Calculated properties

When a Ti substitutional on Ga (Ti_Ga) (site 2 of 4) in CdGa4P4S [No. 8] (1 in 12) is calculated with DFT-PBEsol, the calculated largest eigenvalue gap in the neighborhood of the Fermi level is 1.010 eV and the calculated HOMO-LUMO energy gap ΔEHL is 0.000 eV.